Simulation summary

When a top Zn atom (originally bonded to 3 O) carrying 2 Cl and 1 N2H4 (the surface has 2 H on its O atoms) on clean (10-10)-oriented slab of wurtzite ZnO (1.34 nm² surface cell) is calculated with r²SCAN+rVV10 (remark: a state may be metastable), the Bader net atomic charge (NAC) of Zn is 1.30 e, the combined Bader charge of the ligands is -1.15 e, the displacement of the Zn atom away from the surface is 0.50 Å, the shortest Zn-surface bond distance, d_min is 1.94 Å and the number of bonds still linking the Zn atom to the surface is 2. We ran r²SCAN+rVV10 on As-site Zn (ZnAs) in monoclinic As2Se3 [P21/c] (4e position, CN = 3 (Se), average neighbour distance 2.42 Å) and found that its Bader charge of the Zn atom in charge state +3 is 0.83 e, its Bader charge of the Zn atom in charge state +1 is 0.81 e and its Bader charge of the Zn atom in charge state -1 is 0.78 e. When an interstitial Zn atom (Zn_i) in 2H-MoSe2 is calculated with r²SCAN+rVV10, the Bader charge of the Zn atom in charge state +2 is 0.92 e, the Bader charge of the Zn atom in charge state +1 is 0.78 e and the Bader charge of the Zn atom in charge state 0 is 0.64 e. When Zn on B's site in BN [F-43m] is calculated with r2SCAN (remark: this charge state isn't settled), the Bader charge of the Zn atom in charge state +1 is 1.22 e and the Bader charge of the Zn atom in charge state -1 is 1.14 e. When interstitial Zn in Si2CN4 [Aea2] is calculated with r2SCAN (remark: this charge state isn't settled), the Bader charge of the Zn atom in charge state -1 is 0.82 e, the Bader charge of the Zn atom in charge state -2 is 0.87 e and the Bader charge of the Zn atom in charge state -3 is 0.86 e. We ran r²SCAN+rVV10 on a neutral Zn atom on Ga's site in GaN(0001)-2×2, N adatom structure, H-covered (1.05 nm² surface cell) (remark: the polar slab has an unscreened field) and found that its Bader charge of the Zn atom (in the top atomic layer (a covered site)) is 1.06 e, its Bader charge of the Zn atom (in the third atomic layer) is 1.11 e and its Bader charge of the Zn atom (in the fifth atomic layer) is 1.13 e. We ran r²SCAN+rVV10 on an interstitial Zn atom (Zn_i) in wurtzite CdS [P63mc] (remark: this charge state isn't settled) and found that its Bader charge of the Zn atom in charge state +2 is 0.90 e and its Bader charge of the Zn atom in charge state 0 is 0.18 e. We ran r2SCAN on interstitial Zn in YAG (Y3Al5O12) [Ia-3d] and found that its Bader charge of the Zn atom in charge state +2 is 1.26 e, its Bader charge of the Zn atom in charge state +1 is 0.74 e and its Bader charge of the Zn atom in charge state 0 is 0.07 e.